| Crystal | Space group | System | measured | Theory | Remark | Result |
|---|---|---|---|---|---|---|
| La2TiBiO6 | R3 | - | - | MACE-MPA-0+D3(BJ) (machine-learned potential) | - | elastic constant C44 37.30 GPa; Poisson's ratio (Hill average) 0.355; longitudinal speed of sound in a polycrystal 4.394 km/s; transverse speed of sound in a polycrystal 2.081 km/s; elastic Debye temperature 276.6 K |
| LaScAl2O6 | Imm2 | - | - | mBJ | doubtful | hole mass (harmonic mean over directions) 1.323 m_e |
| Cs3Bi2Br9 | P-3m1 | - | - | PBEsol | - | hole mass (harmonic mean over directions) 1.229 m_e |
| ordered Ge0.5Si2.5N4 | Pm | -3.6% biaxial (100) strain at constant perpendicular cell length | - | PBE | - | theoretical smallest direct gap 4.722 eV |
| ordered InSe0.5S0.5 | - | isolated sheet | - | PBE | - | theoretical smallest direct gap 1.640 eV |
| ZrTi2CrC4 | C2/m | - | - | r²SCAN | - | net moment 0.22 μB per atom |
| W3Ge2Si4 | Fmm2 | (010)-plane biaxial strain: -0.8% | - | PBEsol | - | energy relative to the unstrained cell 3.239 meV/atom; mean in-plane stress, positive in tension -4.661 GPa |
| zinc-blende GaP | F-43m | - | electron mass = 0.25 m_e (n-type, cyclotron mass, B along [100], pulsed-field cyclotron resonance) | WC | - | mean electron mass 0.32 electron masses |